{"formula": "Li4PbSb2", "sg": "No. 166", "xc": "PBEsol", "remark": "without LO-TO splitting", "maximum zone-center phonon frequency (no LO-TO splitting) [cm^-1]": 335}
{"formula": "MgAg4Sn", "sg": "No. 216", "case": "lattice parameters set to MgCu4Sn values", "xc": "MACE-MPA-0 (machine-learned potential)", "remark": "without LO-TO splitting", "maximum zone-center phonon frequency (no LO-TO splitting) [cm^-1]": 449}
{"formula": "MgZnIn", "sg": "No. 216", "case": "lattice parameters set to MgAuIn values", "xc": "HSE06", "remark": "without LO-TO splitting", "maximum zone-center phonon frequency (no LO-TO splitting) [cm^-1]": 193}
{"formula": "CdScS2", "sg": "No. 166", "xc": "PET-OMAD-S (machine-learned potential)", "remark": "without LO-TO splitting", "maximum zone-center phonon frequency (no LO-TO splitting) [cm^-1]": 314}